Computed values

V<sub>4</sub>AuAlB<sub>2</sub> (space group No. 187) (on the lattice of V4AuAlC2) was studied in DFT (r2SCAN), where its bulk modulus K equals 210 GPa.
Within DFT (PBEsol), SrCuGe3 (space group I4mm) (on the lattice of SrPdGe3) is found to have a bulk modulus K of 61 GPa.